Computed values

[PET-OMAD-S (machine-learned potential)] PbGe2Si5 [I-42m] (remark: without LO-TO splitting): highest optical phonon frequency at Γ = 473 cm-1